A nearest-neighbor As_{Si}–Nᵢ pair in silicon (charge +1, spin 1/2, about C1 symmetry, nucleus: Si with 4 Si at 2.33 to 2.36 Å, 3.72 Å from the atom with the most spin, the lower in isotropic coupling's size of 2 such) was studied in PBEsol on HSE06 geometries (remark: this charge is never the stable one; the isotropic part lacks core polarization), where its ²⁹Si a_iso equals -16.5 MHz and its axial component b of the ²⁹Si hyperfine tensor (A∥ = a + 2b) equals -3.05 MHz.